Computed values

We ran a mean-field microkinetic model on optB88-vdW//rev-vdW-DF2 (worse than guessing on published processes) on thermal atomic layer deposition of Ru on Ru(10-15) from Ru(chd)(CO)3 and H2, with the metal precursor dosed first (doses: 10 Pa for 2 s then 100 Pa for 10 s, with 5 s purges, chd: 1,3-cyclohexadiene) (remark: this model missed its lab check; every site acts as a step edge in the model; the precursor already loosens a ligand as it lands; the model has no sink for the precursor's carbon, so any that stays limits growth; no growth of Ru; that may be false, as this functional puts deposition too far uphill) and found that its net Ru growth per cycle (100 °C) is 0.018 atoms/nm².